Compound  Symmetry  Case  Functional  Remark  Result
ordered Hf₀.₅Zr₀.₅O₂  Pc  Mn replacing Hf (MnHf), polar orthorhombic phase, Hf and Zr in alternate (001) planes, charge +1, spin 2, about C1 symmetry, nucleus: Mn with 6 O at 1.87 to 1.99 Å, part of the defect and with the most spin  hybrid DFT (HSE06)  a state with opposed spins is lower; the ground state is unsure  net spin on the atom (in its Voronoi cell) 2.982 electrons; net s spin on the atom (in its PAW sphere) 0.015 electrons; net p spin on the atom (in its PAW sphere) 0.028 electrons; net d spin on the atom (in its PAW sphere) 2.935 electrons
zincblende gallium monophosphide  -  vacancy–Mg complex (VP–MgGa), charge +1, spin 1/2, about C3v symmetry, nucleus: P with 4 Ga at 2.32 to 2.39 Å, 2.32 Å from the atom with the most spin, mean of 3 alike  r2SCAN on HSE06 geometries  this charge is never the stable one  net spin on the atom (in its Voronoi cell) 0.018 electrons